formula; symmetry; case; functional; remark; result
Ba3Ag2S4; C2/m; -; DFT-r2SCAN; -; formation energy -1.65 eV per atom
Pr2MoC2; P4_2/mnm; -; DFT-r2SCAN; -; compression modulus 125 GPa
ZnBe2Te3; Cc; -; a search for surface states (r2SCAN); may differ on a face or cut of like energy; calculated surface electronic gap from a semilocal exchange-correlation functional 2.17 eV
PbGd2O2; I4/mmm; -; DFT-r2SCAN; -; formation energy -2.72 eV per atom
eta-W4Co2C; -; -; DFT-r2SCAN; -; magnetic moment 0.27 μB/atom
Sc2Ti4O9; P-3c1; (11-23) surface; DFT-r2SCAN; -; surface energy per unit area 1.40 J m-2
Gd12Al20O47S; P1; (1-11) facet; DFT-r2SCAN; -; surface energy per unit area 1.43 J m-2
Ta6NbW3; P4/mmm; (105) facet; DFT-r2SCAN; -; surface energy per unit area 2.81 J m-2
LaBi3Te6; P2_1/m; -; DFT-r2SCAN; -; atomic volume 36.7 Å³ per atom
Gd4Mo4O11; Pbam; -; DFT-r2SCAN; -; formation energy -2.89 eV per atom
Hf4C3O; Cmmm; -; r2SCAN+rVV10; -; magnetic moment 0.00 μB/atom
zinc-blende cadmium telluride; -; V(Te)⁰ center, at the Te-rich extreme; r2SCAN+rVV10; -; formation energy 2.89 eV
Zr36InGe17N18; P-6m2; -; DFT-r2SCAN; -; atomic volume 15.9 Å³ per atom
K3VSe4; I-42m; -; r2SCAN+rVV10; -; magnetic moment 0.00 μB/atom
BaAu2Ga2; Pnma; -; DFT-r2SCAN; -; atomic volume 23.0 Å³ per atom
LaRhI; P-3m1; (0001) facet; r2SCAN+rVV10; -; VBM depth below vacuum 4.83 eV